the surface step Hhfac(a) → hfac(a) + H(a) on a Rh(100) slab (Hhfac: hexafluoroacetylacetone (enol), hfac: hexafluoroacetylacetonate) was studied in RPBE//rev-vdW-DF2, where its forward barrier Ea,fwd, referenced to the adsorbed reactant equals 0.91 eV and its ETS − E(gas-phase reactant) equals 0.50 eV. the reaction Ru(CH2CHCHCH2)(PhEt)* → Ru(cyclo[C(CHCH3)CHCHCHCHCH])(CH2CHCHCH2)* + H* on Ru(0001) precovered with 7.5 CO per nm² (1.59 nm² cell, PhEt: ethylbenzene) was studied in r2SCAN+rVV10//rev-vdW-DF2 (remark: the same calculation in rev-vdW-DF2 missed its lab check on clean surfaces' barriers; an adsorbate's ring lies on the surface, and has nearly left its metal; an adsorbed state may be short-lived), where its forward barrier Ea,fwd, referenced to the adsorbed reactant equals 0.70 eV. the reaction MoO2(acac)2* → MoO2(CH3C(O)CC(CH3)O)(acac)* + H* on Mo(110) precovered with 4.6 NH per nm² (1.75 nm² cell, acac: acetylacetonate) was studied in optB88-vdW//rev-vdW-DF2 (remark: the same calculation in rev-vdW-DF2 missed its lab check on clean surfaces' barriers), where its forward barrier Ea,fwd, referenced to the adsorbed reactant equals 0.73 eV, its ETS − E(gas-phase reactant) equals -4.77 eV and its transition-state energy relative to that on the clean surface, both referenced to the gas phase equals 0.50 eV. Within RPBE//rev-vdW-DF2, CH2C(CH2)N* → CH2C(CH)N* + H* on η2-CuAl(001) (Al/Cu-terminated, axis convention b < c < a) is found to have a forward barrier Ea,fwd, referenced to the adsorbed reactant of 2.12 eV.